Computed values

## an adatom of F on free-standing monolayer WSe2 (2H) under 2% biaxial tension
r²SCAN+rVV10 results
remark: not checked against measurements
zero-charge defect formation energy, F2 gas reservoir: -0.69 eV

## Sn-site Re in free-standing 1T-SnS2 single layer
rev-vdW-DF2 results
remark: a lower bound, as the guest's own compounds aren't counted; not checked against measurements
formation energy E_f of the neutral defect in the Sn-rich limit, relative to hcp Re: 0.75 eV
formation energy E_f of the neutral defect in the S-rich limit, relative to hcp Re: -0.36 eV

## substrate-free 1L 1T-HfS2 containing an intralayer B interstitial
rev-vdW-DF2 results
remark: depends on the cell's size; a carrier spreads over the cell; not checked against measurements
neutral defect formation energy (α-boron reference): 2.81 eV

## W-site Nb next to a S-site F in an unsupported 2H-WS2 monolayer
HSE results
remark: a lower bound, as the guest's own compounds aren't counted; not checked against measurements
neutral-state formation energy ΔH_f (W-rich limit, Nb in equilibrium with bcc Nb and F with F2 gas): -3.76 eV
neutral-state formation energy ΔH_f (S-rich limit, Nb in equilibrium with bcc Nb and F with F2 gas): -5.14 eV

## Se-site CH3 substitutional in a freestanding trigonal-prismatic (2H) MoSe2 monolayer
rev-vdW-DF2 results
remark: the same atoms are lower as another defect; not checked against measurements
formation energy when neutral (from graphite, H2 gas and solid Se): 2.89 eV